Calculated properties

Q: What does PBE give for NiAs-type chromium(II) telluride (biaxial ε∥ = +2%, (0001) plane) (remark: not the ground state)?
A: The density of states within about 0.2 eV of the Fermi level is 1.220 states/eV per atom, the mean Fermi velocity is 3.024 10⁵ m/s, the largest spin moment on one atom is 3.392 μB, the energy relative to the unstrained cell is 2.805 meV/atom and the mean in-plane stress, positive in tension is 1.152 GPa.
In experiments on unstrained CrTe (NiAs type, P63/mmc), the ordered moment is 2.45 μB (for Cr).

Q: What does PBEsol give for Ti2La3N3O4 (space group I-4m2, #119) (uniaxially strained by -0.5% along [001])?
A: The mean electron mass is 0.43 electron masses.

Q: What does RPBE give for MoGeSi (space group I4mm, #107) (remark: doubtful)?
A: The density of states within about 0.2 eV of the Fermi level is 0.147 states/eV per atom.

Q: What does PET-MAD-S 1.6 (machine-learned potential) give for PtGe4Se2Te3 (space group Cm, #8)?
A: The shear modulus (Hill average) is 12.14 GPa, the Young's modulus (Hill average) is 33.64 GPa, the Poisson's ratio (Hill average) is 0.385, the longitudinal speed of sound in a polycrystal is 3.027 km/s, the transverse speed of sound in a polycrystal is 1.307 km/s and the elastic Debye temperature is 152.4 K.

Q: What does MACE-MPA-0 (machine-learned potential) give for Ta3HfO8 (space group Cmmm, #65)?
A: The volume is 11 Å³ per atom.

Q: What does LDA give for ordered In0.4Al0.6N (space group R3m, #160) (biaxial ε∥ = +2%, (0001) plane)?
A: The hole mass (harmonic mean over directions) is 0.513 m_e.

Q: What does r2SCAN give for Al2V3Ti3C4 (space group P3m1, #156) (at the lattice parameters of Ti3Nb3Al2C4)?
A: The density of states within about 0.4 eV of the Fermi level is 0.431 states/eV per atom.

Q: What does r2SCAN give for FeIn2F4 (space group I4/mmm, #139)?
A: The density is 5.130 g/cm³, the mean distance to the nearest neighbour is 2.277 Å, the lattice constant a is 4.048 Å, the lattice constant c is 14.28 Å and the mean distance from the Fe site to its 6 nearest neighbours is 2.047 Å.

Task: estimate the PBEsol result for Cd6S2Se3Te (space group P31m, #157).
Answer: elastic constant C13 38.46 GPa, elastic constant C33 84.45 GPa and elastic constant C44 13.19 GPa

Q: What does LDA give for HfTlAlBi2 (space group P-4m2) (-1.6% biaxial strain in the (100) plane)?
A: The density of states within about 0.2 eV of the Fermi level is 0.692 states/eV per atom.

Task: estimate the r2SCAN result for NbPb2ScO6 (space group Pmm2, #25) (+1.6% strain along the [010] axis, no transverse cell relaxation).
Answer: mean distance to the nearest neighbour 2.045 Å and longest distance from Nb to its first shell of neighbours 2.034 Å

Q: What does GFN1-xTB (tight binding) give for ordered In0.5Ga1.5O3 (space group Cm, #8) (biaxial ε∥ = +1%, (010) plane)?
A: The energy relative to the unstrained cell is 1.650 meV/atom and the mean in-plane stress, positive in tension is 2.195 GPa.